Calculated properties

Co3Mn in Fm-3m, cubic by r²SCAN => energy of formation -0.10 eV per atom
Fe2HfSi2 in I4/mmm, tetragonal by r²SCAN => energy of formation -0.49 eV per atom
Sn2FeHf6 in P-62m, hexagonal by r²SCAN => energy of formation -0.32 eV per atom
AcLa2Tl3Te6 in C2/m, monoclinic by r²SCAN+rVV10 => energy of formation -1.32 eV per atom
Sc4Ir3Al16 in P4/mmm by r²SCAN => energy of formation -0.66 eV per atom
Pt3PdCo in C2/m, monoclinic by r²SCAN => energy of formation -0.09 eV per atom
TiV6Mo5 in Cmmm by r²SCAN => energy of formation -0.10 eV per atom
GaLi3Cs2S4 in Ibam, orthorhombic by r²SCAN => energy of formation -1.46 eV per atom
Zn3Au6Sr2 in R-3c, rhombohedral by r²SCAN => energy of formation -0.59 eV per atom
CuPtLa2 in Pmc21, orthorhombic by r²SCAN => energy of formation -0.72 eV per atom
TaBiRa2O6 in C2/m, monoclinic by r²SCAN => energy of formation -2.71 eV per atom
BiLi2IO6 in R-3, rhombohedral by r²SCAN => energy of formation -1.21 eV per atom